DFT results

AlAsGa<sub>2</sub>Te<sub>3</sub> [Cm] | HSE06 | computed lowest direct bandgap 0.84 eV | computed band-gap energy (incl. SOC) 0.74 eV | computed min. direct gap (incl. SOC) 0.74 eV
Pd<sub>9</sub>Sc<sub>2</sub>Zn [P4/mmm] | r2SCAN | interband ε<sub>2</sub> averaged over 800–2500 nm 28
Co<sub>2</sub>Ni<sub>9</sub>Pd [P4/mmm] | r2SCAN | DOS at the Fermi level 1.08 per eV per atom
Br<sub>4</sub>K<sub>2</sub>Mn [P2<sub>1</sub>/m] | r2SCAN+U+rVV10 | electric field gradient (EFG) V<sub>zz</sub> at manganese nuclei 1.31 ×10²¹ V/m² | Mn-site field-gradient asymmetry parameter 0.31 | size of the Mn NMR quadrupolar coupling C<sub>Q</sub> 10.5 MHz | max. NQR freq. (Mn) 3.09 MHz
O<sub>8</sub>SbSn<sub>2</sub>Tl [Cmmm] | r2SCAN | electric field gradient (EFG) V<sub>zz</sub> at thallium nuclei 23.9 ×10²¹ V/m² | Tl-site field-gradient asymmetry parameter 0.49 | electric field gradient (EFG) V<sub>zz</sub> at tin nuclei 6.97 ×10²¹ V/m² | Sn-site field-gradient asymmetry parameter 0.48 | electric field gradient (EFG) V<sub>zz</sub> at antimony nuclei 7.69 ×10²¹ V/m² | Sb-site field-gradient asymmetry parameter 0.08
FeSnF<sub>6</sub>·6H<sub>2</sub>O [R-3] | r2SCAN+U+rVV10 | μ_0M_s 0.18 T
Na4Ce3NpS8 [R-3m] | r2SCAN | net spin moment 0.44 Bohr magnetons per atom
CaLi<sub>2</sub>O<sub>7</sub>P<sub>2</sub> [R32] | r2SCAN shifted to the HSE06 gap | static index of refraction (electronic only) 1.52 | high-frequency dielectric constant 2.31 | n(589 nm) 1.53 | double refraction at long wavelengths 0.001 | birefringence value (Δn) at λ = 589 nm 0.000 | constringence 78
Cl<sub>6</sub>Li<sub>2</sub>NaSb [R3] | r2SCAN | in-plane electron effective mass m*<sub>ab</sub> 1.3 m_e | electron effective mass along c 2.1 m_e
Y2Pt4CuGe3 [P-4m2] | r2SCAN | L* 73 | a* (CIELAB colour) 4 | b* 6 | CIELAB chroma 8
C6H18Br4N2Po [Cc] | r2SCAN+rVV10 | number of electrons in occupied 2p states per N atom 3.7 | centre of gravity of the occupied N 2p states with respect to the top of the valence band -9.12 eV | number of electrons in occupied 1s states per H atom 0.6 | centre of gravity of the occupied H 1s states with respect to the top of the valence band -6.49 eV | number of electrons in occupied 2p states per C atom 3.0 | centre of gravity of the occupied C 2p states with respect to the top of the valence band -5.66 eV
C<sub>5</sub>H<sub>4</sub>N<sub>2</sub>O<sub>4</sub>Zn [P2<sub>1</sub>/c] | r2SCAN+rVV10 | electric field gradient (EFG) V<sub>zz</sub> at zinc nuclei 8.99 ×10²¹ V/m² | Zn-site field-gradient asymmetry parameter 0.49 | size of the Zn NMR quadrupolar coupling C<sub>Q</sub> 26.5 MHz | max. NQR freq. (Zn) 7.62 MHz
AuPSn<sub>2</sub> [R-3m] | r2SCAN | density of states at the Fermi level with spin-orbit coupling 0.31 per eV per atom
MnTi<sub>4</sub> [I4/m] | r2SCAN | cell volume per atom 15.6 Å³/atom
MnNiRuSi [F-43m] | r2SCAN | Mn 3d PDOS at E<sub>F</sub> (states/eV/Mn atom) 0.17 | Ni 3d PDOS at E<sub>F</sub> (states/eV/Ni atom) 0.22 | Ru 4d PDOS at E<sub>F</sub> (states/eV/Ru atom) 0.52 | Si 3p PDOS at E<sub>F</sub> (states/eV/Si atom) 0.16
Al<sub>3</sub>NNb<sub>3</sub> [Fd-3m] | r2SCAN | reflection dip wavelength λ<sub>dip</sub> 410 nm | reflectivity at the dip 50 %